[DFT-PBEsol] (110)-oriented cubic Pd₂AgSb surface (Fm-3m), 9.1 Å thick film (remark: doubtful): density of states within about 0.2 eV of the Fermi level = 0.501 states/eV per atom
[DFT (LDA)] SnZnS2 (Cm), sheet, 1 layer (remark: doubtful): electron affinity = 4.30 eV
[DFT-HSE06] tetragonal Mg₂SiTe₄ (I-42m), neutral silicon-on-tellurium antisite defect (SiTe), 56-atom cell, μ_i = μ_i(pure element) (remark: doubtful: it includes the strain energy of another functional's geometry): defect formation energy = 2.68 eV
[PBEsol+D3(BJ)] (110)-oriented orthorhombic SrGaBi surface (Pnma), 8.4 Å thick film: density of states within about 0.2 eV of the Fermi level = 0.226 states/eV per atom
[DFT-r2SCAN] tetragonal Ca₂InBi₅ (I4/mmm), neutral bismuth monovacancy (VBi) (next to 8 Bi and 4 Ca), 32-atom host supercell: density of states within about 0.4 eV of the Fermi level = 0.472 states/eV per atom
[r²SCAN+rVV10] HfTa5Mo4 (P4/mmm): calculated band gap = 0.00 eV
[DFT-r2SCAN] CrIr (P4/mmm), (110) surface, 9.3 Å film: calculated band gap = 0.00 eV
[DFT-r2SCAN] Sc3Ru2Co (Cmmm), (010) surface, 19.9 Å film: mean distance to the nearest neighbour = 2.702 Å, distance between the film's outermost nuclei = 17.81 Å, shortest distance between two atoms = 2.672 Å